Crystal & Symmetry & System & Method & Remark & Result & observed \\
\hline
orthorhombic Ti4Ru3Cu & No. 47 & tantalum atom occupying a titanium lattice site (Ta_Ti) (next to 4 Cu and 4 Ru), 1 in 16 & PBEsol & - & substitution energy 0.52 eV & - \\
hexagonal Al3N2As & No. 186 & magnesium atom occupying an aluminum lattice site (Mg_Al) (next to 4 N), 1 in 24 & vdW-DF3-opt2 & doubtful: it includes the strain energy of another functional's geometry & substitution energy -0.85 eV & - \\
Ag3Al7 & - & (110) film, about 12 Å thick ({551} on the underlying cubic axes), with Co for the outermost Al & HSE06 & doubtful & work function 4.25 eV & - \\
BiSbWO6 & Cm & - & PBEsol & - & energy of formation -1.74 eV/atom & - \\
monoclinic Ti2TaMo6 & No. 12 & (100)-oriented surface, 7.7 Å film & PBEsol & - & surface energy 3.09 J/m2 & - \\
Ti2V2W3 & R-3m & (10-11) surface, 11.2 Å film & PET-OMat-S (machine-learned potential) & - & surface energy 2.50 J/m2 & - \\
tetragonal TiPt2Cu & No. 139 & - & EAM (force field) & - & volume 14.4 Å³/atom & - \\
Se & P212121 & neutral Se vacancy (site 2 of 4), 32-atom cell, from the pure elements & HSE06+D3(BJ) & doubtful: it includes the strain energy of another functional's geometry & defect formation energy 0.27 eV & - \\
monoclinic SrNiAs2 & No. 15 & germanium atom occupying an arsenic lattice site (Ge_As) (4-fold site), 1 in 16 & r2SCAN & - & lattice constant a 4.388 Å; lattice constant b 16.40 Å; lattice constant c 4.434 Å; mean distance from the doped site to its 4 nearest neighbours 2.437 Å; change in volume per atom -0.160 % & - \\
rhombohedral Sn3S4Se2 & No. 146 & atomically thin sheet, 1 layer & MS-PBEl & doubtful & electron affinity 4.81 eV & - \\
monoclinic AgCdInS3 & No. 8 & - & HSE06 & - & calculated band gap 1.26 eV & - \\
beta-Ga2Se3 & - & nickel atom occupying a gallium lattice site (Ni_Ga) (site 2 of 2), 1 in 12 & r²SCANh & - & calculated widest gap near the Fermi level 0.733 eV; calculated gap between filled and empty levels 0.638 eV; net spin moment of the cell 3 μB; largest spin moment on one atom 1.536 μB & undoped Ga2Se3 (β, Cc): band gap = 1.98 eV (300 K, indirect, optical absorption) \\
Na3Sr3Sb2Bi & P-62m & (10-10) surface, 14.2 Å film & MS1 & - & ionization energy 2.76 eV & - \\
Ba2Bi2Se5 & P-3m1 & As substituting for Se (next to 3 Bi), 1 in 20 & HSE06+D3(BJ) & doubtful & calculated widest gap near the Fermi level 0.398 eV & - \\
monoclinic In2Se2S3 & No. 12 & - & r²SCAN+D3(BJ) & doubtful: the cell and its end members may not have kept one structure & energy of mixing from In2Se5 and In2S5 in the C2/m structure -7.185 meV/atom & - \\
orthorhombic Ca2MgPAs & No. 36 & - & vdW-DF & - & volume 25.7 Å³/atom & - \\